First-principles data

compound  space group  method  net moment [μB per atom]
CuLa4Sb4  P-4m2, tetragonal  r2SCAN meta-GGA  0.00
HfCdBaTe4  Ama2, orthorhombic  r2SCAN+rVV10  0.00
Zr7Hf8BiO32  P1, triclinic  r2SCAN meta-GGA  0.00
Sc5Zr11HgB30Bi  P3m1  r2SCAN meta-GGA  0.00